Computed values

Sc4AgIn2Ga(10-10) surface (R-3m) (film 4.2 angstroms in thickness) was studied in WC, where its E_vac − E_F equals 3.17 eV.

Within GGA-PBEsol, a (110) thin film of NbWMo (~8 Å thick ({10-10} of the parent hexagonal lattice), outermost W replaced by Al) is found to have an E_vac − E_F of 3.99 eV.

YIrPtSi2(100) surface (P4/nmm) (film 10.2 angstroms in thickness) was studied in HSE06 hybrid DFT (remark: doubtful), where its E_vac − E_F equals 4.47 eV.

Within DFT-LDA, the (110) surface of Sn3AsTe2 (I4/mmm) (6.1 Å film) is found to have an E_vac − E_F of 4.58 eV.

dinickel boride(001) surface (Pnma) (film 6.2 angstroms in thickness) was studied in DFT-LDA, where its E_vac − E_F equals 5.15 eV.

Within GGA-PBEsol, a (010) thin film of Rb2NiS2 (with a thickness of about 11 Å, orientation given in the ordered crystal's own axes) is found to have an E_vac − E_F of 3.43 eV.

Co2Ag3Al3(010) surface (Cm) (film 7.2 angstroms in thickness) was studied in GGA-PBEsol, where its E_vac − E_F equals 4.17 eV.

VNiGe(010) surface (P2_1/m) (film 10.1 angstroms in thickness) was studied in r2SCAN meta-GGA, where its E_vac − E_F equals 4.64 eV.

Within GGA-PBEsol, La2Fe3(10-10) surface (P-3m1) (film 10.5 angstroms in thickness) is found to have an E_vac − E_F of 3.13 eV.

Within rev-vdW-DF2, the (110) surface of TaWMoSi6 (I4mm) (4.5 Å film) is found to have an E_vac − E_F of 4.76 eV.

Within HSE06 hybrid DFT, Ba2IrO3(010) surface (Immm) (film 8.0 angstroms in thickness) is found to have an E_vac − E_F of 2.04 eV.

The (100) surface of ScRu2Ga2 (P4/mbm) (7.0 Å film) was studied in HSE06 hybrid DFT, where its E_vac − E_F equals 4.43 eV.

Pt8Pd(110) surface (I4/mmm) (film 17.6 angstroms in thickness) was studied in HSEsol, where its E_vac − E_F equals 5.87 eV.

Within DFT-LDA, the (100) surface of ScCoNiGe2 (I-4m2) (7.6 Å film) is found to have an E_vac − E_F of 4.14 eV.

Within HISS+SOC, Ba2LaRh(100) surface (P4/nmm) (film 6.1 angstroms in thickness) is found to have an E_vac − E_F of 2.47 eV.

Co3Zn(11-20) surface (P-6m2) (film 7.5 angstroms in thickness) was studied in DFT-LDA, where its E_vac − E_F equals 4.33 eV.

Within mBEEF, Cr3N(11-20) surface (P6_322) (film 11.5 angstroms in thickness) is found to have an E_vac − E_F of 3.59 eV.

Within HSE06 hybrid DFT, a (100) thin film of TiCo4Ge6 (about 9 Å thick, orientation given in the ordered crystal's axes, with iridium in place of the outermost cobalt) is found to have an E_vac − E_F of 4.81 eV.

AgGa3Al(10-10) surface (P6_3mc) (film 10.2 angstroms in thickness) was studied in HSE06 hybrid DFT, where its E_vac − E_F equals 4.13 eV.

A nanosheet of ordered ZrSe0.5Te1.5 (P-3m1) (3-layer) was studied in r2SCAN+SOC, where its E_vac − E_F equals 5.05 eV.

TaIr3(0001) surface (R-3m) (film 17.8 angstroms in thickness) was studied in r2SCAN meta-GGA, where its E_vac − E_F equals 5.41 eV.

Within r2SCAN meta-GGA, BaYAg2(110) surface (P4/mmm) (film 5.3 angstroms in thickness) is found to have an E_vac − E_F of 2.61 eV.

La5YAg4(110) surface (P4/mmm) (film 7.9 angstroms in thickness) was studied in r2SCAN meta-GGA, where its E_vac − E_F equals 2.86 eV.

Within PBEsol+SOC, V2MoMn(110) surface (Fm-3m) (film 6.2 angstroms in thickness) is found to have an E_vac − E_F of 4.83 eV.